First-principles data

1. CoPt2Ni (#166): GGA-PBEsol lowest optical phonon frequency at Γ (imaginary shown as negative) 63.19 cm^-1
2. Ag8Cu (#2): GGA-PBEsol lowest optical phonon frequency at Γ (imaginary shown as negative) 73.50 cm^-1
3. W2Mo5 (#139): GGA-PBEsol lowest optical phonon frequency at Γ (imaginary shown as negative) 87.07 cm^-1
4. Ba3LaAg4 (P4/mmm): GGA-PBEsol lowest optical phonon frequency at Γ (imaginary shown as negative) 26.86 cm^-1
5. TiTaCo2 (#123): GGA-PBEsol lowest optical phonon frequency at Γ (imaginary shown as negative) 119.1 cm^-1
6. MnFeGe (#59): SevenNet-l3i5 (machine-learned potential) lowest optical phonon frequency at Γ (imaginary shown as negative) 22.69 cm^-1
7. ordered Hg0.5Zn0.5Se (#122): Stillinger-Weber (force field) lowest optical phonon frequency at Γ (imaginary shown as negative) 73.24 cm^-1
8. Zr2PtSi2 (#127): GGA-PBEsol lowest optical phonon frequency at Γ (imaginary shown as negative) 83.47 cm^-1
9. Mn2Fe2Co (#160): SevenNet-l3i5 (machine-learned potential) lowest optical phonon frequency at Γ (imaginary shown as negative) 85.63 cm^-1
10. Ag2SiTe3 (#36): PET-OMat-S (machine-learned potential) lowest optical phonon frequency at Γ (imaginary shown as negative) 20.37 cm^-1
11. ScSb3Se4Te2 (Pm): SevenNet-0+D3(BJ) (machine-learned potential) lowest optical phonon frequency at Γ (imaginary shown as negative) 33.78 cm^-1
12. TiCoNi2Al2 (#65): GGA-PBEsol lowest optical phonon frequency at Γ (imaginary shown as negative) 92.57 cm^-1